compound; symmetry; case; theory; remark; result; measured
bcc indium; -; -; PBE+SOC; -; "average DOS within approximately ±0.2 eV of the Fermi level 0.488 states/eV per atom; mean Fermi velocity ⟨v_F⟩ 14.04 10⁵ m/s"; -
Ga2NAs; P3m1, No. 156; -; LDA; doubtful: it includes the strain energy of another functional's geometry; formation energy per atom -0.16 eV atom⁻¹; -
In2TeSe; Cm, No. 8; uniaxial strain ε = -0.8% along [100]; PBE+D4; doubtful: the gap is so narrow that the bands may be inverted; hole effective mass m_h* harmonically averaged over directions 0.092 m0; -
TaTiV2O8; Cm, No. 8; -; PBEsol; -; net spin moment 0.25 Bohr magnetons per atom; -
V2MnCoBi2; R3m, No. 160; -; r²SCAN; without LO-TO splitting; ω_max(Γ) 300 1/cm; -
wurtzite copper hydride; -; +2% isotropic strain within the (10-10) plane; PBEsol; -; min. optical phonon freq. at Γ (imag. as negative) 86.17 1/cm; -
Al2PAs; R3m, No. 160; +2% isotropic strain within the (0001) plane; PBEsol; -; theoretical lowest direct bandgap 1.806 eV; -
Hf2AlTiC4; Pmmm, No. 47; -; BLYP; -; average DOS within approximately ±0.2 eV of the Fermi level 0.328 states/eV per atom; -
AlB3N3P; Imm2, No. 44; -; rev-vdW-DF2; -; electron effective mass m* 0.55 m0; -
Cd2SSe; P3m1, No. 156; uniaxial strain ε = +1.5% along [0001]; Stillinger-Weber (force field); -; "energy relative to the unstrained structure 1.824 meV/atom; uniaxial normal stress (compression negative) 1.552 GPa"; -
Ti2NbN3; Immm, No. 71; +2% isotropic strain within the (100) plane; PBE; -; "longest N–X distance (X = first-shell neighbor) 2.214 Å; out-of-plane strain normal to (100) -1.280 %"; -
vanadium ditelluride; -; atomically thin sheet; PBEsol; -; work function Φ 4.61 eV; -
TiMoC; I-4m2, No. 119; +1% isotropic strain within the (001) plane; PET-OMat-S (machine-learned potential); -; volume per atom 13.1 A^3/atom; -
MnZrO3; R-3, No. 148; -; PBE; -; largest on-site spin moment 4.794 μB; -
wurtzite AlN; P63mc; +1% biaxial strain in the (10-10) plane; B3LYP; -; theoretical lowest direct bandgap 5.909 eV; unstrained AlN (2H, P63mc): band gap 6.2 eV (300 K)
sodium tetrabromogallate; Cmcm, No. 63; -; PBE+D3(BJ); -; formation energy per atom -1.28 eV atom⁻¹; -
ZnSnO2; I4mm, No. 107; -; PBE; -; volume per atom 16.5 A^3/atom; -
rubidium tetrachloroplatinate; P4/mmm, No. 123; -; PBEsol; -; volume per atom 31.5 A^3/atom; -
Ge2BiAsTe5; P3m1; on the lattice of Ge2SbAsTe5; rev-vdW-DF2; -; "⟨d_NN⟩ 2.962 Å; mean Bi-site bond distance (CN = 6) 3.146 Å"; -
B1 barium telluride; -; -; LDA; -; "shear modulus (VRH average) 19.17 GPa; aggregate Young's modulus Y (VRH) 48.74 GPa; stiffness matrix element C11 88.14 GPa; stiffness matrix element C12 9.15 GPa; stiffness matrix element C44 11.27 GPa"; -
Y2FeAlO6; P4/mmm, No. 123; under 12 GPa; RPBE; -; "average DOS within approximately ±0.2 eV of the Fermi level 0.231 states/eV per atom; spin polarization P close to the Fermi level -59.41 %; largest on-site spin moment 1.878 μB"; -
Hg3S2Se; P3m1; -; MACE-MPA-0 (machine-learned potential); without LO-TO splitting; ω_max(Γ) 252 1/cm; -
LaCr9Ge4; I4/mcm, No. 140; -; PBE; -; theoretical k-mesh bandgap (can be wider than the actual bandgap, values under 0.1 eV given as 0) 0.00 eV; -
tetragonal germanium dioxide; -; uniaxial strain ε = -1.6% along [100]; rigid-ion Morse (force field); -; "energy relative to the unstrained structure 2.556 meV/atom; uniaxial normal stress (compression negative) -5.436 GPa"; -
wurtzite MgSe; P63mc; -; PBE+D3(BJ); -; "stiffness matrix element C33 68.50 GPa; stiffness matrix element C44 13.30 GPa; ν_VRH 0.371; polycrystalline P-wave velocity 4.594 km s⁻¹; shear sound speed (polycrystalline) 2.081 km s⁻¹; Debye temperature from elastic constants 234.5 K"; -
PbCaTi2O6; Cmcm, No. 63; -; MACE-MPA-0 (machine-learned potential); without LO-TO splitting; ω_max(Γ) 767 1/cm; -
Cs2FeCdGe6N6; Fm-3m, No. 225; -; PBE; -; volume per atom 30.9 A^3/atom; -
Ge3Si5; Cm, No. 8; under 2 GPa; HSE06@PBE; -; theoretical band gap 0.85 eV; -
Cd7S5Se2; R3m, No. 160; +2% strain along [1-100], no Poisson relaxation; PBEsol; -; electron effective mass m* 0.08 m0; -
MnVO4; P2_1/c, No. 14; -; PBE; -; volume per atom 9.9 A^3/atom; -
Sn3SiS8; P-3m1, No. 164; -; LDA (VWN); -; electron effective mass m* 0.48 m0; -
Li2Co3SbO8; R-3m, No. 166; -; PBEsol; -; formation energy per atom -1.52 eV atom⁻¹; -